First-principles data

[HSE06] YPm2Tl3Se6 [No. 12] (remark: 4f levels left out): computed band gap = 1.69 eV
[HSE06] C8H10N14O4 [P-1]: computed band gap = 2.89 eV
[r2SCAN+rVV10] ScNaFr2At6 [No. 225]: computed band gap = 2.19 eV
[HSE06] AlFe8NbHf2 [No. 160]: computed band gap = 0.00 eV
[HSE06] Bi2ZnFeO6 [R3]: computed band gap = 0.98 eV
[HSE06] U2YRb3Se6 [No. 12]: computed band gap = 1.26 eV
[HSE06] La2Pd3PtSb4 [P-4m2]: computed band gap = 0.00 eV
[HSE06] V2O9Se2 [No. 14]: computed band gap = 3.30 eV